Task: estimate the MACE-MPA-0 (machine-learned potential) result for the Zr-Ta-V compound ZrTaV6 (Amm2) (at the lattice parameters of ZrTaNb6).
Answer: Poisson's ratio (Voigt–Reuss–Hill average) 0.331, longitudinal wave velocity of the polycrystalline aggregate 3.796 km s⁻¹, transverse elastic wave velocity in the polycrystal 1.909 km s⁻¹ and elastic-constant Debye temperature TD 239.5 K

Q: What does B1WC give for C10H14FeN4O12 (P-1) (at a pressure of 4 GPa)?
A: The net spin moment is 0.10 μ_B/atom.

Q: What does TM give for the Ir-Bi compound IrBi2 (C2/m)?
A: The atomic volume is 25.2 Å³/atom.

Q: What does PBEsol give for InGa3Al2N6 (R3) (-1% biaxial strain in the (11-20) plane)?
A: The direction-averaged hole mass mh (harmonic mean) is 0.543 mₑ, the strain-induced change in total energy is 2.720 meV atom⁻¹ and the direction-averaged in-plane stress σip (positive for tension) is -3.634 GPa.